Computed values

| Crystal | Space group | Theory | D_calc [g/cm3] | E_hull (compound itself excluded from the hull) [meV/atom] | Energy of cohesion [eV/atom] | observed |
|---|---|---|---|---|---|---|
| Bi₂CuO₄ | C2/c | r2SCAN+rVV10 | 8.59 | 44 | 4.12 | Bi2CuO4 (P4/ncc): density = 8.56 g/cm³ |